Calculated properties

When FE KNbO3 (tetragonal, P4mm, (001) orientation) contacted on both sides by VN(001) electrodes shorted together (16 cation planes thick, ending in NbO2 below and KO above, rock-salt VN strained to fit the film, started as one domain, polarized toward the top interface, polarity named as it started, at the interface that the polarization points toward) is calculated with r2SCAN+rVV10 (remark: not checked against measurements; the film split into two opposed domains, so its polarization and field are only means), the number of contacts per unit area between film O and electrode V atoms is 6.3 per nm², the minimum O(film)–V(electrode) interatomic distance d_min is 1.69 angstrom, the mean separation of film O and electrode V atoms in contact across the interface is 1.69 angstrom, the number of contacts per unit area between film K and electrode V atoms is 31.7 per nm², the minimum K(film)–V(electrode) interatomic distance d_min is 2.99 angstrom and the mean separation of film K and electrode V atoms in contact across the interface is 3.44 angstrom.
When Zr_Hf in polar orthorhombic HfO2 in Pca21, #29 (charge -1, spin 1/2, about C1 symmetry, nucleus: Hf with 7 O at 2.06 to 2.22 Å, 3.51 Å from the atom with the most spin) is calculated with r2SCAN on HSE06 geometries (remark: the electron may be partly the host's own), the ∫(ρ↑ − ρ↓) dV over the atom's Voronoi cell is 0.017 electrons.
When Bi_Mg in tetragonal MgF2 is calculated with DFT (r2SCAN), the nearest-neighbor Bi-F distance (charge state -3) is 2.37 angstrom and the off-centre displacement of the Bi atom at charge -3 is 0.98 angstrom.
When an ordered monolayer of the carboxylic acid C7HF5O2 (R-COOH → RCOO* + H*, R = pentafluorophenyl, H* on a surface anion) on adsorbate-free GaN(10-10) (Γ = 4.06 molecules nm⁻², 2/cell) is calculated with rev-vdW-DF2, the avg. no. of bonds to substrate is 1.5 per molecule and the average adsorbate–substrate bond length d(O–Ga) is 1.96 angstrom.
We ran r2SCAN+rVV10 on a single In adatom at a close-packed step of Mo(110) (remark: the slab's magnetism may be an artefact) and found that its relative energy of the lower-edge step site (terrace = 0) is -0.776 eV.
When a Zr atom (bonded to 4 Cl, and to 3 N of the surface) of intact adsorbed ZrCl4 on TiN(111), with a full layer of NH in the places of the next N (coverage 1.08 per nm²) is calculated with PBEsol ΔSCF on r2SCAN+rVV10 geometries (remark: its lab check passed, but had no case like this; an idealized termination; its calibration, in a metal, may not carry over; less sure for a transition metal in a compound), the Zr 3d5/2 core-level binding energy (CLBE, Fermi-level reference, aligned to one measured peak) is 181.15 eV.
When a single Sb adatom at a close-packed step of V(110) is calculated with DFT-PBEsol (remark: the same calculation in r2SCAN+rVV10 missed its lab check on barriers), the upper-terrace diffusion barrier (hopping) is 0.118 eV, the migration barrier along the step bottom, by hopping is 0.431 eV, the descent saddle-point energy for the hop mechanism, relative to the upper-edge adsorption site is 1.136 eV, the excess energy of the hop-down transition state over the terrace-hop transition state is 0.985 eV, the exchange barrier for interlayer transport down the step, measured from the upper-edge site is 0.292 eV and the EES (exchange), descent saddle relative to terrace saddle is 0.141 eV.
We ran CCSD(T)//ωB97X-D3(BJ) on the gas-phase ligand-exchange reaction SiF2(CH3)2 + Al(CH3)3 → SiF(CH3)3 + Al(CH3)2F (remark: not checked against measurements) and found that its activation enthalpy ΔH‡ at 298 K for the singlet pathway from isolated reactants is 61.5 kJ/mol.
When Cl on C's site next to Ga on Si's site in 4H-SiC in P63mc (4H polytype, charge -1, spin 1/2, on the hexagonal site of C and the hexagonal site of Si, about C1 symmetry) is calculated with r2SCAN on HSE06 geometries, the N↑ − N↓ summed over all C atoms is 0.32 electrons, the N↑ − N↓ summed over all Cl atoms is 0.02 electrons, the N↑ − N↓ summed over all Ga atoms is 0.00 electrons and the N↑ − N↓ summed over all Si atoms is 0.66 electrons.
When Ta dissolved in trigonal Al3 Ni2 in P-3m1, #164 (chemical potentials bounded by the elemental phases or spontaneous vacancy formation, competing compounds not considered) is calculated with RPBE on r2SCAN geometries (remark: the same calculation in r2SCAN missed its lab check), the equilibrium activation energy Q for diffusion via Al vacancies in the Ni-rich limit, measured from its lowest-energy site is 2.44 eV and the activation energy for Al-vacancy-mediated diffusion at equilibrium under Al-rich conditions, referenced to the most stable site is 3.43 eV.
We ran G0W0@ωB97X-D3(BJ)//ωB97X-D3(BJ) on gaseous InH2(SMe) (name: dihydrido(methanethiolato)indium) (remark: not checked against measurements) and found that its electron binding energy of occupied level 8, numbered downward from the highest with degenerate levels taken together is 19.8 eV, its electron binding energy of occupied level 9, numbered downward from the highest with degenerate levels taken together is 24.0 eV, its electron binding energy of occupied level 10, numbered downward from the highest with degenerate levels taken together is 24.7 eV and its electron binding energy of occupied level 11, numbered downward from the highest with degenerate levels taken together is 24.7 eV.
We ran r2SCAN ΔSCF on a Zn atom (neighbours O at 1.98, 1.99, 1.99 and 2.03 Å; nearest metal Ga at 3.06 Å) in amorphous GaZnO_x (Ga/Zn = 5/1) (defect-free, melt-quenched sample 3) (remark: not checked against measurements; a learned potential made the glass) and found that its Zn 2p core-level shift (CLS) from the mean Zn binding energy in the pristine film is -0.03 eV.
We ran HSE06 on r2SCAN geometries on Si in P63/mmc (hexagonal-diamond structure, in tension along [2-1-10], other stresses relaxed) (remark: the same calculation in r2SCAN missed its lab check) and found that its ideal tensile strength estimated at the r2SCAN peak strain is 23.3 GPa.
We ran DFT-PBEsol on the band of the Si-O stretch of OH bonded to Si (mixed with the bend of OH bonded to Si; motion of the slab's own bonds; 5 modes per cell) at the reacting site before the step Zn-O-H* + HfCl4 → Zn-O-HfCl3* + HCl (earlier: ZnMe2 binds at O-H and loses Me as CH4, then H2O replaces the grafted group's Me with OH, releasing CH4) on (101) surface of α-cristobalite SiO2 with 4.9 Q³ silanols/nm² (cell area 1.6 nm²) and found that its bond length averaged over the stretching bonds is 1.634 angstrom.
We ran r2SCAN on r2SCAN+rVV10 geometries on reacted acetic acid (split into C2H3O2 (on Y) and H (on O)) on hydroxylated (111)-oriented slab of bixbyite Y2O3 with 3.1 bridged OH groups per nm² (θ = 0.52 nm⁻²) (remark: other products may be lower) and found that its ΔE_vac (adsorbate-covered minus adsorbate-free surface) is -0.01 eV.
We ran DFT-PBEsol on a random distribution of Zn on the Al sublattice of cubic Al1 Ni1 in Pm-3m, #221 (6.1 defects per 100 lattice sites, i.e. 12% of the Al sublattice) and found that its g(EF), electronic density of states per atom at the Fermi level is 0.43 states/(eV atom).
When the wet-etch reaction in which HF in water breaks the Si-Si bond of silicon modeled as a SiH(SiH3)2-SiH3 cluster (1 additional explicit water molecule(s), etchant 1 mol/L, associative pathway) is calculated with DLPNO-CCSD(T)/CBS//B3LYP-D4 plus ωB97M-V/SMD solvation (remark: this method missed its lab check), the largest free energy barrier at 25 °C measured from the reactants or any preceding minimum is 178.5 kJ/mol and the log10 of the pseudo-first-order Eyring rate constant per bond in s⁻¹ at 25 °C and 1 mol/L etchant is -18.5.
We ran harmonic transition-state theory on rev-vdW-DF2 on the reaction HN(CH3)2* → N(CH3)2* + H* on Al-terminated γ-TiAl(110) precovered with 8.8 C per nm² (surface cell area 1.37 nm²) (remark: this method missed its lab check on clean surfaces' barriers; the surface itself rearranges; the layer rearranges into a lower form than its reference; an adsorbed state may be short-lived; the layer has a lower arrangement that the search missed; counts from the reactant's rearranged layer; may include a further rebuilding of the surface; the layer is metastable) and found that its log10 kb (s⁻¹ per site, unit coverages) at 300 °C is 2.4.
We ran RPBE//r2SCAN+rVV10 on the reaction Ta-N-H* + TaCl5 → Ta-N-TaCl4* + HCl (next cycle's ligand exchange; following N-H* + TaCl5 → N-TaCl4* + HCl and then N-TaCl4* + NH3 → N-TaCl3(NH2)* + HCl and then N-TaCl3(NH2)* + NH3 → N-TaCl2(NH2)2* + HCl and then N-TaCl2(NH2)2* + NH3 → N-TaCl(NH2)3* + HCl and then N-TaCl(NH2)3* + NH3 → N-Ta(NH2)4* + HCl; the grafted Ta is bonded to one NH of the surface) on β-phase Si3N4(0001) at coverages of 6.0 NH2 nm⁻² and 6.0 NH nm⁻² (1.50 nm² supercell) (remark: r2SCAN+rVV10 missed its lab check on barriers; a lower path may exist; the saddle may be that of another motion) and found that its intrinsic activation energy (adsorbed state to transition state) is 0.74 eV, its barrier height measured from the separated reactants is 0.06 eV, its Ea,rev from an intermediate is 0.26 eV and its effective activation barrier E_eff (maximum height of any state above any preceding state, desorption included) is 0.74 eV.
When an ordered monolayer of the thiol C6HF5S (R-SH → RS* + ½ H2, R = pentafluorophenyl) on bare Ta(110) (3.72 molecules per nm², 2 per cell) is calculated with rev-vdW-DF2 (remark: a packing with broken molecules is lower, so the layer may not last), the avg. no. of bonds to substrate is 4 per molecule and the average adsorbate–substrate bond length d(S–Ta) is 2.60 angstrom.
We ran r2SCAN+rVV10 on the reaction H* + H* → H2(g) (recombinative desorption) at facing atoms of two dimer rows (Ge-H and Sn-H) on hydrogen-passivated germanium (001) surface with 2×1 periodicity (2.56 nm² surface cell) and found that its transition-state interatomic distance of the H–H bond made in the reaction is 1.11 angstrom, its d(Ge–H) at the TS (bond cleaved) is 1.83 angstrom, its d(Sn–H) at the TS (bond cleaved) is 2.06 angstrom and its lower bound on the imaginary mode frequency at the first-order saddle point is 1201 cm⁻¹.
When the reaction O-H* + Si2Cl6 → O-Si(SiCl3)Cl2* + HCl (first ligand exchange; SiCl3 = trichlorosilyl) on amorphous Al2O3 with 7.2 OH per nm² (1.11 nm² cell) is calculated with transition-state theory on rev-vdW-DF2//r2SCAN+rVV10 (remark: r2SCAN+rVV10 missed its lab check on barriers; a higher saddle may lie on the way; one patch of a glass that a learned potential made; other bonds change too), the log10 of the surface reaction rate constant in s⁻¹, starting from the adsorbed state, at 100 °C is 11.5, the log10 of the surface reaction rate constant in s⁻¹, starting from the adsorbed state, at 200 °C is 11.8, the log10 of the surface reaction rate constant in s⁻¹, starting from the adsorbed state, at 300 °C is 11.9 and the log10 of the surface reaction rate constant in s⁻¹, starting from the adsorbed state, at 400 °C is 12.0.
We ran DFT (r2SCAN) on an extra Mo atom in hydrogenated amorphous silicon carbonitride (SiCN:H) with 21% H (mean over cells' lowest sites) (remark: not checked against measurements; the glass is a bond-switching model; the guest binds to a flaw of the glass in some cells; inside a band) and found that its (4+/3+) charge transition level above the VBM is -0.99 eV.
We ran RPBE on a platinum adatom on ruthenium (10-10) (remark: the same calculation in r2SCAN+rVV10 missed its lab check on metal adatoms; the program warned about an electronic state; the slab's magnetism may be an artefact) and found that its atomic adsorption energy with respect to the isolated atom (negative means binding) is -5.190 eV.